Calculated properties

At the HSE06 on r2SCAN geometries level, an H atom (neighbours Zn at 1.70 Å (which has 3 O), Zn at 1.80 Å (4 O); nearest O at 2.60 and 2.61 Å; H at 1.62 Å) at two interstitial H from a split H2 (charge 0; as one H on metal and a hydroxyl; the metals nearest to either H are Zn at 1.7 Å, Zn at 1.8 Å, Zn at 2.2 Å, In at 2.6 Å and In at 2.8 Å) in amorphous 2:1:3 indium-gallium-zinc oxide (remark: such values missed their lab check, which had only other elements; a learned potential made the glass) shows a ²H QCC (C_Q) of 0.051 MHz and an asymmetry parameter η of the electric field gradient tensor of 0.36.

At the r2SCAN level, an O atom (bonded to 2 In and 2 Zn; 3.84 Å from the defect) at an O vacancy (charge 0; the missing O was bonded to 3 In and 1 Zn; nearest metals In at 1.8 Å, In at 2.0 Å, Zn at 2.5 Å, In at 2.7 Å and In at 3.5 Å) in amorphous In-Zn-O with In:Zn = 1:3 (remark: such values missed their lab check; a learned potential made the glass; it may ionize in a larger cell) shows a ¹⁷O quadrupole coupling constant (C_Q) of 1.69 MHz and an asymmetry parameter η of the electric field gradient tensor of 0.71.

According to optB88-vdW//rev-vdW-DF2, the loss of one Cl atom from adsorbed RhCl(CO)2 to the Rh(211) surface, leaving Rh(CO)2* and Cl*, at a CH3 precoverage of 7.5 per nm² (1.07 nm² cell) (remark: the same calculation in rev-vdW-DF2 missed its lab check on clean surfaces' barriers; the layer rearranges into a higher form than its reference, and a lower one may exist; the barrier may be too high, as the path starts above the reactants' lowest state; the saddle has no imaginary mode on a rigid slab) has a forward activation barrier from the adsorbed reactant of 0.17 eV.

At the r2SCAN+rVV10 level, a shorted capacitor of polar (Pca21) Hf0.5Zr0.5O2 (001) between Mo(110) electrodes (8 cation planes thick, ordered alloy, bcc Mo strained to fit the film, abrupt single-domain model, polarization counted from cubic fluorite, polarized from bottom to top, with one added O atom in the top electrode, one per 79 Å², neutral cell, planes counted from the interface that the polarization points away from) (remark: not checked against measurements) shows a DOS at the Fermi level in cation layer 1 of 0.091 per eV per cation, a DOS at the Fermi level in cation layer 2 of 0.0054 per eV per cation, a DOS at the Fermi level in cation layer 3 of 0.00028 per eV per cation, a DOS at the Fermi level in cation layer 4 of 2.5e-05 per eV per cation, a DOS at the Fermi level in cation layer 5 of 5.6e-05 per eV per cation and a DOS at the Fermi level in cation layer 6 of 0.00066 per eV per cation.

At the r2SCAN+rVV10 level, MoOCl4 adsorbed on bare monoclinic ZrO2(-111) (coverage 0.75 per nm², intact) (remark: not checked against measurements; partly dissociated, with a bond stretched by over 18%) shows an adsorption energy E_ads (negative = exothermic) of -3.04 eV.

According to r2SCAN+rVV10, ZrO2 in the tetragonal P42/nmc structure with 1.56% N and 1.56% Cl on the anion sublattice (stress-free, Zr32O62NCl cell) (remark: not checked against measurements) has a shortest cell edge in the pseudocubic setting of 5.110 Å, an intermediate pseudocubic lattice parameter of 5.115 Å and a longest pseudocubic lattice constant of 5.244 Å.

At the r2SCAN ΔSCF level, a Ga atom (with a share of the trapped electrons; neighbours O at 1.91, 1.95 and 2.05 Å; nearest metal Zn at 2.39 Å; 2.9 Å from the defect) at interstitial H (charge -1; as a hydroxyl; nearest metals Ga at 2.4 Å, Ga at 2.6 Å, Ga at 2.9 Å, Zn at 3.0 Å and Ga at 3.1 Å) in amorphous Ga-Zn-O with Ga:Zn = 2:1 (remark: not checked against measurements; a learned potential made the glass; metals trap two of the electrons; without the cell's charged background, about 0.2 eV higher per unit of positive charge) shows a Ga 2p XPS binding energy shift vs. the mean over Ga atoms in the defect-free film of -0.54 eV.

According to RPBE, a single rhenium atom on the (100) face of nickel (remark: the same calculation in r2SCAN+rVV10 missed its lab check on metal adatoms; one such structure, met by chance) has an adsorption energy of the atom from vacuum, after it has incorporated into or reconstructed the surface of -5.661 eV.